Simulation summary

| formula | case | theory | remark | result |
|---|---|---|---|---|
| non-crystalline In-Ga oxide of metal composition In:Ga = 2:1 | O atom (bonded to 2 In and 1 Ga; to 3 In and 1 Ga without the defect; 3.53 Å from the defect) at interstitial H (charge -1; as a hydroxyl; nearest metals Ga at 2.5 Å, In at 2.6 Å, In at 2.7 Å, Ga at 2.8 Å and In at 3.5 Å) | DFT-r2SCAN | such values missed their lab check; a learned potential made the glass; it may ionize in a larger cell; metals trap two of the electrons, and in HSE06 such forms are almost never as stable as charge +1 | quadrupole coupling C_Q of ¹⁷O 5.58 MHz; field-gradient asymmetry η 0.57 |
| Re diffusion along the (10-11)[1-210] symmetric tilt grain boundary in hcp Ru | - | DFT-PBEsol | the same calculation in r2SCAN missed its lab check | energy of the substitutional Re above the most stable state of Re there 0.00 eV; energy of the pair of substitutional Re and a vacancy on Ru sites above the most stable state of Re there 2.17 eV |